Compound	Space group	Case	Functional	Remark	Result
hydroxylated hexagonal La2O3(0001), with 10.0 OH per nm²	-	reaction O-ZrCl3* + H2O → O-ZrCl2(OH)* + HCl (co-reactant's ligand exchange; following O-H* + ZrCl4 → O-ZrCl3* + HCl; the grafted Zr is bonded to one O and two OH of the surface), 1.20 nm² cell	r²SCAN+rVV10	-	d_Zr-O (new bond, final state) 2.07 Å
GaF3(01-12) at its fivefold site	-	reaction Ga* + DME(g) → Ga(DME)* (DME = 1,2-dimethoxyethane) at a top Ga atom (originally bonded to 5 F), 2.01 nm² cell	HSE06-D3(BJ)//r²SCAN+rVV10	not checked against measurements	reaction energy of the ligand's uptake -1.65 eV
rutile tin dioxide	#136	Ga-F pair (GaSn–FO), lowest-energy configuration for each charge state	HSEsol	the supercell may bias an open shell's anisotropy; not checked against measurements	gradient of formation energy against tensile biaxial strain, (001) plane, charge +1, p-type limit (EF at VBM) 44 meV/%; strain coefficient of the formation energy for uniaxial stress along [100], tension positive, charge state q = +1, EF = VBM 9 meV/%
bare CoSi2(111), ending in a Si-Co-Si trilayer	-	surface Co atom (bonded to 7 Si, and to Ti of the adsorbate; 0.7 Å below the adsorbate-free surface's top heavy atom) beside intact adsorbed Ti(OMe)4, coverage 0.91 per nm²	PBEsol ΔSCF on r²SCAN+rVV10 geometries	its lab check passed, but had no case like this; its calibration, in a metal, may not carry over	Co 2p3/2 binding energy (referenced to the Fermi level, calibrated to one measured line) 778.86 eV